First-principles data

Formula	Space group	System	Theory	Minimum Si–Ga interatomic distance in charge state 0 [angstrom]	Si displacement from the ideal lattice site, charge state 0 [angstrom]
ordered Ga0.75Al0.25P	P-43m	Si incorporated on the P sublattice, an ordered alloy	DD-RSH-CAM	2.38	0.09